Relaxed structures from a DFT study of interstitial H near the interface of pseudomorphic In0.5Ga0.5P on GaAs(001)

They can include metastable forms and reference structures, such as a clean host or a free molecule. Learned potentials proposed many of the starting structures, and made any amorphous part.

A periodic cell (As48Ga76HIn20P48, charge -1), relaxed in HSE06:
193
Lattice="11.3359 0 0 0 11.3359 0 0 0 33.8213" pbc="T T T"
Ga 0.002 0 0.645
Ga 5.671 -0.001 0.64
Ga 2.832 2.837 0.609
Ga 8.499 2.836 0.614
Ga 5.668 5.668 0.646
Ga 11.334 5.669 0.642
Ga 2.831 8.508 0.614
Ga 8.501 8.503 0.608
As 1.407 1.439 2.052
As 7.073 1.438 2.053
As 4.26 4.23 2.053
As 9.928 4.232 2.052
As 1.405 7.107 2.052
As 7.075 7.107 2.052
As 4.262 9.902 2.053
As 9.928 9.898 2.051
Ga 2.834 0.002 3.444
Ga 8.501 0 3.443
Ga 2.832 5.669 3.443
Ga 8.501 5.669 3.444
Ga -0.001 2.835 3.483
Ga 5.666 2.833 3.485
Ga 5.667 8.502 3.483
Ga 11.334 8.502 3.484
As 4.245 1.41 4.888
As 9.913 1.409 4.886
As 1.421 4.259 4.886
As 7.089 4.259 4.885
As 4.245 7.077 4.886
As 9.913 7.077 4.887
As 1.421 9.927 4.885
As 7.089 9.927 4.886
Ga -0.001 -0.001 6.303
Ga 5.667 -0.001 6.304
Ga 2.832 2.834 6.301
Ga 8.501 2.833 6.3
Ga 5.667 5.667 6.303
Ga 11.335 5.667 6.304
Ga 2.833 8.502 6.3
Ga 8.501 8.502 6.301
As 1.415 1.417 7.723
As 7.084 1.418 7.722
As 4.251 4.249 7.722
As 9.918 4.248 7.722
As 1.416 7.086 7.722
As 7.083 7.085 7.722
As 4.25 9.916 7.723
As 9.919 9.917 7.722
Ga 5.667 2.833 9.14
Ga 11.334 2.833 9.14
Ga 2.833 5.667 9.14
Ga 8.5 5.666 9.141
Ga 5.667 8.5 9.14
Ga 11.335 8.501 9.14
Ga 2.832 11.334 9.141
Ga 8.501 11.335 9.14
As 4.25 1.417 10.558
As 9.918 1.417 10.559
As 1.415 4.248 10.558
As 7.083 4.247 10.559
As 4.25 7.084 10.559
As 9.919 7.085 10.559
As 1.415 9.915 10.559
As 7.083 9.915 10.558
Ga 2.832 2.832 11.98
Ga 8.5 2.831 11.981
Ga 5.666 5.665 11.977
Ga 11.335 5.666 11.977
Ga 2.832 8.499 11.981
Ga 8.501 8.5 11.981
Ga 5.667 11.334 11.976
Ga 11.334 11.334 11.977
As 1.42 1.407 13.393
As 7.088 1.406 13.395
As 4.244 4.256 13.396
As 9.913 4.256 13.394
As 1.421 7.074 13.396
As 7.088 7.074 13.394
As 4.246 9.924 13.393
As 9.912 9.925 13.396
Ga 5.667 2.831 14.796
Ga 11.334 2.831 14.796
Ga 2.832 5.664 14.84
Ga 8.5 5.665 14.837
Ga -0.001 8.499 14.796
Ga 5.667 8.499 14.796
Ga 2.833 11.333 14.834
Ga 8.499 11.332 14.84
As 4.26 1.432 16.226
As 9.927 1.436 16.229
As 1.403 4.225 16.23
As 7.073 4.227 16.228
As 4.261 7.103 16.229
As 9.927 7.103 16.227
As 1.407 9.897 16.226
As 7.072 9.893 16.231
Ga 5.668 5.665 17.638
Ga 11.331 5.665 17.637
Ga 5.664 11.331 17.638
Ga 11.335 11.332 17.634
Ga 2.833 2.825 17.667
Ga 8.499 2.831 17.671
Ga 2.835 8.502 17.667
Ga 8.5 8.495 17.672
P 4.198 4.322 18.949
P 1.467 7.007 18.948
P 1.467 1.33 18.956
P 7.135 1.332 18.955
P 9.861 4.328 18.96
P 7.136 7.001 18.963
P 4.198 9.993 18.961
P 9.867 9.995 18.953
In 0.005 2.836 20.382
In 5.662 2.824 20.383
Ga 2.831 5.664 20.374
Ga 8.496 5.661 20.405
In 5.678 8.509 20.394
In 11.333 8.498 20.382
Ga 2.832 11.331 20.397
Ga 8.499 11.328 20.392
P 4.115 1.423 21.787
P 9.79 1.425 21.781
P 7.207 4.227 21.804
P 1.545 4.256 21.779
P 4.128 7.074 21.773
P 9.79 7.093 21.799
P 1.543 9.894 21.8
P 7.22 9.918 21.802
In 5.645 0.008 23.24
Ga 2.826 2.838 23.226
Ga 8.511 2.822 23.237
In 5.663 5.662 23.217
In 11.334 5.662 23.21
Ga 2.824 8.446 23.215
Ga 8.503 8.505 23.235
In 11.31 11.315 23.2
P 7.229 1.407 24.639
P 1.441 1.478 24.573
P 4.128 4.26 24.639
P 9.801 4.256 24.637
P 1.508 7.077 24.645
P 7.203 7.078 24.634
P 4.166 9.809 24.577
H 4.261 1.302 24.739
P 9.819 9.895 24.653
Ga 3.208 0.368 25.676
Ga 2.834 5.673 26.047
Ga 8.522 11.334 26.048
In 5.648 2.805 26.051
In 11.309 2.841 26.083
Ga 8.513 5.679 26.053
In 5.666 8.47 26.073
In 0.072 8.559 26.12
P 1.664 10.032 27.381
P 9.816 1.386 27.497
P 1.528 4.261 27.481
P 7.207 4.261 27.457
P 4.126 7.067 27.492
P 9.824 7.096 27.461
P 7.192 9.93 27.468
P 4.161 1.46 27.577
Ga 2.784 8.544 28.824
Ga 8.502 2.834 28.858
Ga 2.82 2.852 28.914
In 5.673 5.657 28.902
In 11.334 5.68 28.909
Ga 8.508 8.507 28.859
In 0.068 11.278 28.861
In 5.669 11.323 28.936
P 1.524 1.435 30.32
P 7.218 1.442 30.314
P 4.127 4.247 30.33
P 9.792 4.23 30.304
P 1.547 7.118 30.303
P 7.21 7.11 30.301
P 4.114 9.881 30.312
P 9.805 9.907 30.293
Ga 2.835 0.002 31.692
Ga 8.515 0.002 31.69
In 5.668 2.833 31.738
In 11.327 2.833 31.739
Ga 2.831 5.686 31.702
Ga 8.501 5.671 31.69
In 5.665 8.499 31.734
In 11.333 8.504 31.726
P 4.192 1.331 33.146
P 1.473 4.34 33.142
P 7.144 4.339 33.144
P 9.859 7.001 33.141
P 1.473 10.005 33.142
P 7.147 10.005 33.137
P 9.857 1.332 33.152
P 4.192 7.006 33.154

A periodic cell (As48Ga76HIn20P48, charge -1), relaxed in HSE06:
193
Lattice="11.3359 0 0 0 11.3359 0 0 0 33.8213" pbc="T T T"
Ga 5.667 0.005 0.643
Ga 11.332 0.008 0.64
Ga 2.833 2.838 0.612
Ga 8.502 2.839 0.607
Ga 5.668 5.673 0.64
Ga 11.334 5.675 0.642
Ga 2.835 8.505 0.608
Ga 8.504 8.506 0.611
As 7.075 1.442 2.049
As 4.262 4.235 2.05
As 9.928 4.235 2.049
As 1.407 7.11 2.05
As 7.074 7.109 2.05
As 4.26 9.902 2.05
As 1.405 1.441 2.05
As 9.93 9.904 2.05
Ga 2.832 0.003 3.443
Ga 8.5 0.004 3.443
Ga 2.833 5.671 3.442
Ga 8.501 5.671 3.443
Ga 5.668 2.838 3.483
Ga 11.334 2.838 3.483
Ga 0.001 8.507 3.483
Ga 5.667 8.505 3.483
As 4.246 1.412 4.884
As 9.913 1.412 4.885
As 1.421 4.261 4.885
As 7.089 4.261 4.885
As 4.245 7.08 4.885
As 9.914 7.08 4.884
As 1.422 9.93 4.886
As 7.089 9.929 4.885
Ga 5.667 0.002 6.304
Ga 11.334 0.002 6.304
Ga 2.833 2.836 6.3
Ga 8.501 2.836 6.301
Ga 5.667 5.67 6.304
Ga 11.335 5.67 6.304
Ga 2.833 8.503 6.301
Ga 8.501 8.504 6.3
As 1.415 1.42 7.722
As 7.083 1.419 7.722
As 4.25 4.251 7.722
As 9.919 4.251 7.722
As 1.415 7.087 7.722
As 7.083 7.088 7.722
As 4.251 9.919 7.722
As 9.918 9.919 7.722
Ga 2.833 0.001 9.141
Ga 8.5 0 9.143
Ga 5.666 2.834 9.142
Ga 11.334 2.834 9.142
Ga 2.832 5.668 9.143
Ga 8.5 5.668 9.142
Ga 5.666 8.502 9.142
Ga 11.334 8.502 9.141
As 4.25 1.418 10.559
As 9.918 1.418 10.56
As 1.415 4.249 10.56
As 7.083 4.249 10.559
As 4.25 7.087 10.56
As 9.918 7.086 10.559
As 1.415 9.917 10.558
As 7.082 9.917 10.56
Ga 2.832 2.833 11.983
Ga 8.499 2.833 11.983
Ga 5.666 5.667 11.979
Ga 11.333 5.666 11.979
Ga 2.831 8.502 11.983
Ga 8.499 8.501 11.983
Ga -0.001 11.333 11.979
Ga 5.665 11.335 11.98
As 1.421 1.406 13.397
As 7.088 1.408 13.396
As 4.244 4.257 13.396
As 9.911 4.258 13.397
As 1.419 7.076 13.396
As 7.088 7.074 13.397
As 4.243 9.926 13.397
As 9.913 9.924 13.395
Ga 5.665 2.831 14.8
Ga 11.332 2.829 14.798
Ga 2.832 5.667 14.84
Ga 8.499 5.666 14.845
Ga 5.664 8.499 14.798
Ga 11.33 8.496 14.8
Ga 2.833 11.335 14.845
Ga 8.502 11.334 14.839
As 4.262 1.437 16.235
As 9.925 1.437 16.233
As 1.403 4.227 16.226
As 7.072 4.225 16.233
As 4.259 7.102 16.232
As 9.927 7.1 16.239
As 1.399 9.894 16.228
As 7.075 9.894 16.225
Ga 5.666 5.662 17.643
Ga 11.333 5.653 17.645
Ga 5.679 11.333 17.638
Ga 11.33 11.33 17.64
Ga 2.829 2.836 17.672
Ga 8.498 2.832 17.681
Ga 2.825 8.498 17.668
Ga 8.495 8.5 17.676
P 4.2 9.996 18.939
P 1.461 1.341 18.951
P 7.143 1.331 18.97
P 4.193 4.33 18.964
P 9.866 4.319 18.974
P 1.467 6.994 18.956
P 7.133 7 18.965
P 9.851 10.002 18.962
Ga 2.835 0 20.366
Ga 8.517 0.014 20.431
In 5.664 2.828 20.384
In 11.308 2.791 20.41
Ga 2.837 5.675 20.409
Ga 8.5 5.664 20.406
In 5.635 8.483 20.379
In 11.322 8.493 20.365
P 1.554 9.898 21.727
P 4.112 1.425 21.793
P 1.532 4.229 21.778
P 7.211 4.228 21.801
P 4.095 7.112 21.822
P 9.781 7.102 21.808
P 7.179 9.903 21.773
P 9.84 1.363 21.869
Ga 2.827 2.848 23.225
Ga 8.513 2.806 23.218
In 11.323 5.642 23.202
In 5.651 5.665 23.192
Ga 8.439 8.499 23.222
In 5.655 11.33 23.207
Ga 2.753 8.546 23.285
In 0.107 11.185 23.352
P 7.167 1.433 24.632
P 1.535 1.47 24.647
P 4.148 4.242 24.633
P 9.782 4.251 24.635
P 1.544 6.998 24.631
P 7.172 7.067 24.634
H 1.248 9.859 24.591
P 4.136 9.923 24.642
P 9.658 9.93 24.633
In 0.138 8.674 25.88
Ga 2.795 11.32 26.029
Ga 8.431 0.008 26.053
In 5.664 2.844 26.07
In 11.32 2.852 26.06
Ga 2.835 5.627 26.052
Ga 8.526 5.708 26.059
In 5.659 8.501 26.056
P 9.875 7.164 27.386
P 4.128 1.41 27.469
P 9.789 1.402 27.462
P 1.518 4.258 27.492
P 7.208 4.28 27.466
P 4.125 7.07 27.471
P 1.55 9.948 27.536
P 7.167 9.929 27.494
Ga 8.527 8.49 28.823
In 5.647 0.013 28.917
In 11.323 0.011 28.92
Ga 2.834 2.831 28.865
Ga 8.503 2.844 28.856
In 5.669 5.675 28.903
In 11.31 5.718 28.866
Ga 2.837 8.5 28.887
P 1.538 1.449 30.315
P 7.21 1.449 30.303
P 4.125 4.233 30.304
P 9.8 4.247 30.287
P 1.536 7.104 30.31
P 7.222 7.117 30.291
P 4.129 9.897 30.326
P 9.781 9.896 30.303
Ga 2.828 0.003 31.699
Ga 8.499 0.005 31.69
In 5.668 2.841 31.733
In 11.334 2.855 31.728
Ga 2.832 5.67 31.693
Ga 8.502 5.673 31.682
In 5.684 8.504 31.734
In 11.333 8.51 31.73
P 4.191 1.337 33.142
P 9.86 1.341 33.134
P 1.476 4.343 33.146
P 7.145 4.344 33.138
P 4.196 7.004 33.137
P 9.858 7.004 33.139
P 1.471 10.008 33.145
P 7.148 10.011 33.147

A periodic cell (As96Ga152HIn40P96, charge +1), relaxed in HSE06:
385
Lattice="11.3359 11.3359 0 -11.3359 11.3359 0 0 0 33.8213" pbc="T T T"
Ga -2.828 8.495 0.624
Ga 2.837 8.498 0.62
Ga -8.501 14.167 0.623
Ga -2.832 14.166 0.622
Ga 2.837 14.157 0.627
Ga 8.503 14.165 0.623
Ga -2.835 19.833 0.622
Ga 2.838 19.829 0.625
Ga 0.003 5.666 0.655
Ga -5.663 11.33 0.657
Ga 0.006 11.331 0.656
Ga 5.669 11.33 0.653
Ga -5.667 17.002 0.653
Ga 0 16.997 0.655
Ga 5.674 16.995 0.657
Ga 0.001 22.668 0.656
As 1.407 1.435 2.053
As -1.404 4.226 2.053
As -4.258 7.102 2.054
As 1.409 7.104 2.053
As 7.074 7.103 2.054
As -7.072 9.893 2.053
As -1.402 9.894 2.054
As 4.263 9.893 2.054
As -4.26 12.772 2.054
As 1.409 12.767 2.059
As 7.074 12.77 2.053
As -7.072 15.563 2.053
As -1.406 15.562 2.055
As 4.264 15.559 2.054
As 1.406 18.436 2.054
As -1.406 21.229 2.053
Ga 2.835 5.666 3.45
Ga -8.5 11.333 3.449
Ga -2.831 11.333 3.45
Ga 8.503 11.333 3.45
Ga -2.834 17.002 3.45
Ga 2.836 16.999 3.45
Ga 0.001 2.832 3.492
Ga -2.831 5.664 3.451
Ga -5.665 8.498 3.491
Ga 0.003 8.499 3.493
Ga 5.669 8.499 3.493
Ga 2.837 11.33 3.453
Ga -5.667 14.168 3.491
Ga 0.001 14.167 3.492
Ga 5.67 14.166 3.493
Ga 0.001 19.835 3.491
As -4.245 4.257 4.887
As 1.423 4.258 4.887
As -1.421 7.075 4.887
As 4.246 7.075 4.888
As -9.914 9.926 4.885
As -4.245 9.925 4.886
As 1.423 9.924 4.889
As 7.09 9.926 4.887
As -7.09 12.744 4.886
As -1.422 12.743 4.887
As 4.247 12.742 4.888
As 9.914 12.743 4.886
As -4.246 15.594 4.887
As 1.422 15.593 4.887
As -1.422 18.412 4.886
As 4.247 18.411 4.886
Ga 0.001 -0.001 6.306
Ga -2.833 2.833 6.304
Ga 2.835 2.833 6.303
Ga -5.667 5.667 6.306
Ga 0.001 5.667 6.308
Ga 5.668 5.667 6.308
Ga -8.501 8.502 6.302
Ga -2.833 8.501 6.303
Ga 2.835 8.5 6.305
Ga 8.502 8.502 6.304
Ga -5.668 11.335 6.306
Ga 0.001 11.335 6.308
Ga 5.669 11.335 6.308
Ga -2.834 14.169 6.303
Ga 2.835 14.169 6.304
Ga 0 17.004 6.306
As 1.416 1.419 7.722
As -1.416 4.25 7.722
As 4.251 4.25 7.722
As -4.252 7.087 7.722
As 1.416 7.086 7.723
As 7.084 7.087 7.722
As -7.085 9.918 7.721
As -1.417 9.918 7.722
As 4.252 9.918 7.723
As 9.919 9.918 7.722
As -4.253 12.755 7.721
As 1.416 12.755 7.722
As 7.085 12.755 7.722
As -1.417 15.586 7.721
As 4.252 15.586 7.721
As 1.416 18.424 7.72
Ga 0 2.835 9.14
Ga -2.834 5.669 9.14
Ga 2.834 5.669 9.141
Ga -5.669 8.504 9.138
Ga 0 8.503 9.14
Ga 5.668 8.503 9.14
Ga -8.502 11.337 9.139
Ga -2.835 11.338 9.138
Ga 2.834 11.337 9.14
Ga 8.502 11.338 9.14
Ga -5.668 14.171 9.139
Ga -0.001 14.172 9.138
Ga 5.668 14.172 9.139
Ga -2.834 17.005 9.139
Ga 2.834 17.007 9.137
Ga 0 19.84 9.139
As -1.417 1.421 10.558
As -4.253 4.252 10.557
As 1.415 4.252 10.559
As -7.086 7.09 10.556
As -1.418 7.089 10.558
As 4.25 7.089 10.558
As -9.921 9.92 10.557
As -4.254 9.921 10.556
As 1.415 9.92 10.557
As 7.083 9.92 10.557
As -7.086 12.757 10.557
As -1.419 12.758 10.555
As 4.251 12.758 10.557
As -4.253 15.588 10.557
As 1.415 15.59 10.554
As -1.417 18.426 10.556
Ga -0.001 0.003 11.973
Ga -2.835 2.838 11.976
Ga 2.833 2.837 11.977
Ga -5.67 5.672 11.971
Ga -0.001 5.672 11.973
Ga 5.667 5.671 11.972
Ga -8.503 8.505 11.976
Ga -2.836 8.506 11.975
Ga 2.833 8.506 11.976
Ga 8.502 8.506 11.975
Ga -5.669 11.339 11.972
Ga -0.003 11.34 11.97
Ga 5.667 11.34 11.972
Ga -2.835 14.173 11.975
Ga 2.832 14.176 11.972
Ga -0.001 17.008 11.971
As -1.425 4.264 13.394
As 4.244 4.264 13.393
As -4.25 7.083 13.391
As 1.419 7.082 13.393
As -7.092 9.932 13.393
As -1.426 9.933 13.39
As 4.244 9.933 13.392
As 9.912 9.931 13.393
As -9.916 12.75 13.393
As -4.248 12.75 13.393
As 7.088 12.75 13.393
As 1.418 12.754 13.386
As -1.423 15.6 13.391
As 4.242 15.601 13.391
As -4.246 18.417 13.391
As 1.42 18.417 13.392
Ga -0.002 2.839 14.788
Ga -2.839 5.675 14.828
Ga 2.833 5.675 14.83
Ga -5.671 8.507 14.788
Ga -0.003 8.51 14.785
Ga 5.668 8.508 14.785
Ga -8.504 11.342 14.83
Ga -2.836 11.342 14.83
Ga 2.829 11.347 14.822
Ga 8.5 11.341 14.83
Ga -5.669 14.176 14.788
Ga -0.002 14.176 14.787
Ga 5.663 14.176 14.785
Ga -2.834 17.009 14.828
Ga 2.831 17.009 14.83
Ga -0.002 19.842 14.788
As -1.409 1.445 16.227
As 1.403 4.238 16.226
As -7.078 7.113 16.227
As -1.414 7.118 16.222
As 4.262 7.115 16.224
As -4.266 9.905 16.227
As 1.4 9.915 16.218
As 7.072 9.903 16.226
As -7.077 12.781 16.227
As -1.408 12.781 16.225
As 4.255 12.782 16.221
As -4.261 15.572 16.224
As 1.403 15.571 16.226
As 7.066 15.575 16.223
As -1.407 18.447 16.226
As 1.403 21.239 16.227
Ga -0.004 0.005 17.625
Ga -5.674 5.675 17.628
Ga -0.006 5.682 17.617
Ga 5.671 5.677 17.622
Ga 2.834 8.526 17.642
Ga -5.671 11.344 17.626
Ga -0.005 11.345 17.628
Ga 5.658 11.343 17.618
Ga -0.003 17.008 17.626
Ga -2.842 2.843 17.651
Ga 2.834 2.845 17.656
Ga -8.506 8.508 17.658
Ga -2.839 8.511 17.66
Ga 8.501 8.507 17.658
Ga -2.834 14.178 17.657
Ga 2.83 14.175 17.659
P -1.486 4.352 18.945
P 1.466 7.037 18.929
P 7.127 12.679 18.942
P 4.195 4.348 18.951
P -4.202 7.011 18.958
P -7.145 10.011 18.957
P -1.482 10.014 18.959
P 4.193 10.012 18.955
P 9.861 10.008 18.958
P -9.866 12.677 18.954
P -4.196 12.677 18.954
P 1.472 12.673 18.958
P -1.474 15.675 18.959
P 4.19 15.678 18.958
P -4.194 18.344 18.958
P 1.473 18.34 18.956
In -0.012 2.849 20.335
Ga 2.838 5.724 20.346
Ga -2.842 5.678 20.392
In -5.675 8.51 20.361
In -0.003 8.517 20.357
In 5.67 8.513 20.358
Ga -8.504 11.347 20.386
Ga -2.841 11.346 20.396
Ga 2.833 11.341 20.394
Ga 8.479 11.342 20.37
In -5.663 14.183 20.351
In -0.001 14.172 20.36
In 5.661 14.173 20.358
Ga -2.834 17.01 20.392
Ga 2.828 17.006 20.395
In -0.002 19.836 20.355
P 1.516 4.316 21.718
P -4.134 4.239 21.79
P -1.555 7.124 21.788
P 4.128 7.116 21.791
P -9.784 9.897 21.796
P -4.144 9.914 21.802
P 1.541 9.905 21.796
P 7.213 9.907 21.796
P -7.215 12.789 21.79
P -1.542 12.775 21.796
P 4.125 12.775 21.797
P 9.76 12.794 21.758
P -4.125 15.573 21.796
P 1.543 15.566 21.797
P -1.54 18.443 21.797
P 4.122 18.446 21.799
Ga 2.852 2.973 23.097
In 11.26 11.297 23.105
In -0.011 5.701 23.187
In 5.675 5.683 23.186
Ga -2.839 8.519 23.226
Ga 2.835 8.51 23.225
Ga 8.499 8.501 23.225
In 0.001 11.34 23.194
In 5.665 11.337 23.192
In -5.663 11.373 23.2
Ga -2.827 14.178 23.222
Ga 2.833 14.168 23.23
Ga 8.485 14.177 23.225
In -0.008 16.993 23.187
In 5.659 17 23.192
Ga 2.809 19.809 23.236
P 1.315 1.676 24.363
P -1.552 4.286 24.616
P 4.137 4.266 24.622
P -4.133 7.073 24.618
P 1.53 7.085 24.63
P -7.17 9.893 24.633
P -1.528 9.926 24.633
P 4.139 9.927 24.632
P 9.809 9.924 24.637
P -4.121 12.747 24.635
P 1.53 12.747 24.633
P 7.198 12.747 24.631
P -1.53 15.59 24.636
P 4.141 15.587 24.634
P -4.137 18.42 24.634
P 1.529 18.391 24.639
H -9.082 12.238 25.098
Ga 2.836 5.679 26.045
In 5.666 8.506 26.049
Ga 8.496 11.336 26.049
In -5.66 14.167 26.02
Ga -2.841 16.997 26.049
In -0.012 19.802 26.031
In -0.063 2.911 26.098
Ga -2.841 5.677 26.055
In -5.629 8.457 26.073
In 0.002 8.505 26.053
Ga -2.822 11.331 26.058
Ga 2.834 11.336 26.051
In 0.001 14.165 26.051
In 5.669 14.166 26.054
Ga 2.84 16.984 26.062
Ga -8.191 10.967 26.428
P -4.131 4.249 27.468
P 1.546 4.256 27.477
P -1.523 7.075 27.469
P 4.14 7.08 27.467
P -4.127 9.917 27.477
P 1.531 9.925 27.469
P 7.199 9.924 27.468
P -7.16 12.748 27.512
P -1.526 12.744 27.472
P 4.14 12.744 27.47
P 9.811 12.736 27.472
P -4.151 15.584 27.466
P 1.53 15.583 27.475
P -1.535 18.405 27.473
P 4.146 18.396 27.482
P 1.491 21.163 27.564
In -0.01 0.014 28.945
Ga 2.815 2.828 28.907
In 0.005 5.67 28.916
In 5.665 5.668 28.905
Ga -2.821 8.492 28.882
Ga 2.835 8.503 28.871
Ga 8.498 8.498 28.871
In 0.004 11.333 28.91
In 5.668 11.334 28.907
Ga -2.833 14.167 28.867
Ga 2.837 14.161 28.877
Ga 8.503 14.166 28.88
In -0.002 16.99 28.908
In 5.68 16.984 28.921
Ga 2.853 19.759 28.947
In -5.617 11.313 28.963
P -1.536 4.227 30.305
P 4.13 4.227 30.306
P -4.119 7.096 30.308
P 1.548 7.104 30.306
P -7.202 9.883 30.321
P -1.536 9.896 30.309
P 4.128 9.897 30.303
P 9.791 9.888 30.31
P -9.792 12.763 30.329
P -4.106 12.779 30.328
P 1.544 12.767 30.307
P 7.213 12.765 30.305
P -1.546 15.561 30.305
P 4.13 15.555 30.311
P -4.127 18.436 30.303
P 1.532 18.397 30.344
Ga -2.828 5.662 31.711
Ga 2.835 5.666 31.708
In 0.005 8.498 31.744
In 5.668 8.499 31.738
Ga -8.494 11.321 31.724
Ga -2.82 11.327 31.72
Ga 2.837 11.331 31.707
Ga 8.5 11.33 31.711
In -5.668 14.169 31.75
In 0.001 14.163 31.739
In 5.673 14.16 31.745
Ga -2.835 17 31.705
Ga 2.842 16.974 31.731
In -0.005 2.836 31.754
In -5.655 8.486 31.756
In -0.003 19.832 31.752
P -4.19 4.329 33.144
P 1.478 4.333 33.146
P -1.469 6.996 33.144
P 4.197 6.997 33.142
P -9.861 9.994 33.15
P -4.188 9.997 33.149
P 1.478 9.999 33.144
P 7.141 9.996 33.144
P -7.138 12.664 33.148
P -1.467 12.666 33.15
P 4.197 12.662 33.145
P 9.862 12.662 33.146
P -4.192 15.669 33.145
P -1.477 18.329 33.146
P 1.472 15.653 33.155
P 4.198 18.326 33.151
